Computed values

bare Mo(110), surface Mo atom (bonded to 10 Mo, and to Cl of the adsorbate; level with the adsorbate-free surface's top heavy atom; one of 3 alike) beside reacted HCl (split into Cl (on Mo) and H (on Mo)), coverage 0.89 per nm²
functional: r2SCAN on r2SCAN+rVV10 geometries
remark: other products may be lower
Bader charge on Mo in the ground state: 0.11 e
Bader charge on core-ionised Mo, counting the hole's positive charge: -0.31 e